Calculations on the (100) surface plane of IrPd3 [I4/mmm] (7.8 Å film) with r2SCAN+SOC (remark: doubtful: it includes the strain energy of another functional's geometry) yield a surface energy of 2.0 J m-2.

With PBEsol, we obtain for the (11-20) surface plane of HfNi2As2 [P-3m1] (3.9 Å film) a surface energy of 1.3 J m-2.

With MS-PBEl, we obtain for the (010) surface plane of TiNi5 [Cmmm] (10.5 Å film) (remark: doubtful: it includes the strain energy of another functional's geometry) a surface energy of 2.3 J m-2.

Calculations on the (11-20) surface plane of ordered Rb0.5K0.5CdAs [P-3m1] (4.5 Å film) with r2SCAN+SOC (remark: doubtful: it includes the strain energy of another functional's geometry) yield a surface energy of 0.4 J m-2.